At the r²SCAN level, monoclinic ordered Cd2P3I0.5Cl0.5 [#5] ((010) biaxial strain, ε∥ = +1.6%, ε⊥ = 0) shows a calculated smallest direct gap of 1.832 eV.